Simulation summary

HSE06 hybrid DFT gives CaTa$_{2}$O$_{6}$ (100) (Pm$\bar{3}$, #200) (top layer a half-occupied layer of CaO$_{2}$, then O, from the bulk band edges) an E$_{vac}$ − E$_{VBM}$ of 7.94 eV. HSE06 hybrid DFT gives BiAlS$_{3}$ (001) (P2$_{1}$/c, #14) (top layer S, then Al, from the bulk band edges) an E$_{vac}$ − E$_{VBM}$ of 6.42 eV. HSE06 hybrid DFT predicts that ordered Ba$_{0.5}$Ca$_{0.5}$CrO$_{4}$ (0001) (P$\bar{3}$m1, #164) (top layer a half-occupied layer of Ba, then O, from the bulk band edges) has an E$_{vac}$ − E$_{VBM}$ of 6.74 eV. r2SCAN meta-GGA predicts that YCuHfS$_{4}$ (110) (Imma, #74) (top layer a half-occupied layer of Cu, then YHfS$_{4}$, from the bulk band edges) has an E$_{vac}$ − E$_{VBM}$ of 5.05 eV. HSE06 hybrid DFT gives scheelite-type CaMoO$_{4}$ (001) (I4$_{1}$/a, #88) (top layer 2 O, then CaMo, from the bulk band edges) an E$_{vac}$ − E$_{VBM}$ of 8.55 eV. HSE06 hybrid DFT gives the (101) surface of NbP2S8 (P-4n2) (ending in half a plane of S over P, from the bulk band edges) an E$_{vac}$ − E$_{VBM}$ of 6.19 eV. r2SCAN meta-GGA gives monoclinic Ba4ErO12Ru3(11-1) surface (No. 8) (BaO termination above BaO, from the bulk band edges) (remark: 4f levels left out) an E$_{vac}$ − E$_{VBM}$ of 2.68 eV. r2SCAN meta-GGA gives YAl$_{7}$N$_{8}$ (001) (Cm, #8) (top layer Al$_{2}$N, then N, from the bulk band edges) an E$_{vac}$ − E$_{VBM}$ of 6.19 eV. HSE06 hybrid DFT gives Na$_{2}$Zn$_{2}$Si$_{2}$O$_{7}$ (100) (Ama2, #40) (top layer a half-occupied layer of Na, then O, from the bulk band edges) an E$_{vac}$ − E$_{VBM}$ of 6.85 eV. HSE06 hybrid DFT gives rhabdophane-type LaPO$_{4}$ (21$\bar{3}$0) (top layer O (out of LaPO$_{6}$), then O, LaP (out of La$_{2}$P$_{2}$O$_{2}$), O, 3 O (out of LaPO$_{6}$), O, O, La$_{2}$P$_{2}$O (out of La$_{2}$P$_{2}$O$_{2}$) and O, from the bulk band edges) an E$_{vac}$ − E$_{VBM}$ of 8.39 eV. r²SCAN+U gives the (011) surface of Gd3MoO7 (P212121) (ending in half a plane of O over O, O, 2 O, 2 O, 3 Gd, 2 Mo, 3 Gd, 2 O, 2 O, O, O, 2 O and 2 O, from the bulk band edges) an E$_{vac}$ − E$_{VBM}$ of 5.08 eV. r2SCAN meta-GGA predicts that orthorhombic B4ErMo(211) surface (No. 55) (Mo2B7 termination above Er2B, from the bulk band edges) (remark: 4f levels left out) has an E$_{vac}$ − E$_{VBM}$ of 4.28 eV. r2SCAN meta-GGA predicts that CuAu-ordered Ga$_{0.5}$Al$_{0.5}$N (100) (top layer AlN, then GaN, from the bulk band edges) has an E$_{vac}$ − E$_{VBM}$ of 6.09 eV. HSE06 hybrid DFT predicts that Ca$_{2}$Zr$_{3}$O$_{8}$ (110) (C2/m, #12) (top layer O, then O and Ca, from the bulk band edges) has an E$_{vac}$ − E$_{VBM}$ of 7.32 eV. r2SCAN meta-GGA predicts that ordered ZnSe$_{0.75}$S$_{0.25}$ (10$\bar{1}$16) (R3m, #160) (top layer Zn$_{4}$Se$_{3}$S, then Zn$_{4}$Se$_{3}$S, from the bulk band edges) has an E$_{vac}$ − E$_{VBM}$ of 5.94 eV. r2SCAN meta-GGA gives Sr$_{3}$CaRhO$_{6}$ (02$\bar{2}$1) (R$\bar{3}$c, #167) (top layer O (out of SrCaO$_{2}$), then O and Sr, from the bulk band edges) an E$_{vac}$ − E$_{VBM}$ of 3.76 eV. HSE06 hybrid DFT gives ordered Mg$_{0.5}$Cd$_{0.5}$GeP$_{2}$ (110) (I$\bar{4}$, #82) (top layer P, then CdGe, from the bulk band edges) an E$_{vac}$ − E$_{VBM}$ of 5.83 eV. r2SCAN meta-GGA predicts that ordered MgGeAs$_{1.5}$P$_{0.5}$ (100) (C2, #5) (top layer a half-occupied layer of As, then MgGe, from the bulk band edges) has an E$_{vac}$ − E$_{VBM}$ of 5.36 eV. r2SCAN meta-GGA gives KYb(BH$_{4}$)$_{4}$ (110) (C2/c, #15) (top layer a half-occupied layer of K, then 4 H, from the bulk band edges) an E$_{vac}$ − E$_{VBM}$ of 7.28 eV. HSE06 hybrid DFT gives Ca(H$_{2}$PO$_{4}$)$_{2}$·H$_{2}$O (001) (P$\bar{1}$, #2) (top layer H, then H and O, from the bulk band edges) an E$_{vac}$ − E$_{VBM}$ of 8.49 eV. HSE06 hybrid DFT gives the (001) surface of SrGa2As2 (P2/m) (ending in Ga over As and Sr, from the bulk band edges) an E$_{vac}$ − E$_{VBM}$ of 3.51 eV. r²SCAN+rVV10 gives RbMgCl$_{3}$ (10$\bar{1}$0) (P6$_{3}$/mmc, #194) (top layer 2 Cl, then RbMg$_{2}$Cl, from the bulk band edges) an E$_{vac}$ − E$_{VBM}$ of 7.27 eV. r2SCAN meta-GGA predicts that SrSnSiS$_{4}$ (001) (P2$_{1}$/m, #11) (top layer Sn, then S, from the bulk band edges) has an E$_{vac}$ − E$_{VBM}$ of 5.33 eV. HSE06 hybrid DFT predicts that the (230) surface of Li3TaO4 (Pmn21) (ending in LiO (out of Li3TaO4) over Li2TaO3 (out of Li3TaO4) and Li3TaO4, from the bulk band edges) has an E$_{vac}$ − E$_{VBM}$ of 7.58 eV.